Calculated properties

With rev-vdW-DF2, we obtain for SiHI3* → SiHI2* + I* over Ni-terminated δ-Ni2Si(100) (axes b < a < c) in the presence of 15.3 Si per nm² (lateral cell area: 1.05 nm²) a r(Si···I) of the scissile bond in the transition structure of 2.65 Å, a ν‡ (magnitude of the imaginary frequency, fixed slab) of 33 cm⁻¹, a q_Bader(ads) at the TS of -0.15 e and a ΔE_ZPE‡ for the forward reaction of -0.03 eV.